r2SCAN run on TaSiC2 (P3m1), Nb substituting for Ta, 1 in 9 finished: electronic density of states near the Fermi level (within about 0.4 eV) = 0.395 states/eV per atom
PBEsol run on TaS2, two-dimensional crystal (remark: doubtful) finished: electronic density of states near the Fermi level (within about 0.4 eV) = 0.603 states/eV per atom